Calculated properties

According to r2SCAN, NiRh2Sc (P4/mmm, no. 123) has a lattice constant a of 3.912 Å and a lattice constant c of 3.665 Å.
At the PBEsol level, Sn3Al2Ba3 (P2_1/m, no. 11) shows a lattice constant a of 4.834 Å, a lattice constant b of 16.23 Å and a lattice constant c of 6.814 Å.
According to r2SCAN+D3(BJ), Be substituting for Sn (site 2 of 2) in SnS2 (R-3m) (1 in 12) has a lattice constant a of 3.663 Å, a lattice constant c of 53.47 Å and a change in volume per atom of -0.243 %.
As measured, CdSiAs2 (I-42d) has a = 5.884, c = 10.882 Å (chalcopyrite, 298 K). At the HSE06 level, chalcopyrite CdSiAs2 shows a lattice constant a of 5.918 Å and a lattice constant c of 10.96 Å.
According to r2SCAN, CaAu10Cu2 (P-1) has a lattice constant a of 5.380 Å, a lattice constant b of 6.969 Å and a lattice constant c of 7.281 Å.
According to PBEsol, a (010) slab of SnIn5Au3 (around 14 Å thick, {110} surface in the parent cubic setting) has a lattice constant a of 4.624 Å, a lattice constant b of 6.606 Å, a mean distance to the nearest neighbour of 2.823 Å and a height between the outermost atoms of 11.96 Å.
According to PBEsol, LiSeAsS (Cm, no. 8) has a lattice constant a of 5.351 Å, a lattice constant b of 5.297 Å, a lattice constant c of 5.548 Å, a density of 4.078 g/cm³, a mean distance to the nearest neighbour of 2.389 Å and a β of the conventional cell of 92.66 °.
According to r2SCAN, Ba substituting for Rb in RbCaH2F (P4/mmm) (1 in 6) has a lattice constant a of 4.482 Å, a lattice constant c of 4.469 Å, a mean distance from the doped site to its 12 nearest neighbours of 3.003 Å and a change in volume per atom of -0.571 %.
According to HSE06, AlHg2KS4 (I222, no. 23) has a lattice constant a of 6.415 Å, a lattice constant b of 7.590 Å, a lattice constant c of 8.835 Å, a density of 4.598 g/cm³, a mean distance to the nearest neighbour of 2.432 Å and a shortest distance between two atoms of 2.270 Å.
According to r2SCAN, P substituting for Te (site 2 of 2) in RbTe (P-62m) (1 in 18) has a lattice constant a of 10.05 Å and a mean distance from the doped site to its nearest neighbour of 2.382 Å.
According to r2SCAN, Bi_Sb in GaIn3As2Sb2 (Pmm2, no. 25) (1/8 substitution) has a lattice constant a of 4.393 Å, a lattice constant b of 8.846 Å, a lattice constant c of 6.257 Å, a mean distance from the doped site to its 4 nearest neighbours of 2.818 Å and a change in volume per atom of 0.586 %.
Experimentally, SnCuRh2 (Fm-3m) has a = 6.146 Å (Heusler). At the r2SCAN level, L21 SnCuRh2 shows a lattice constant a of 6.154 Å.